When PdNiCuSb [Pmmm, no. 47] is calculated with DFT-LDA, the atomic volume is 14 Å³ per atom.

When Zn2CuGaSe4 [Fmm2, no. 42] is calculated with r2SCAN-L, the calculated Eg is 0.8 eV.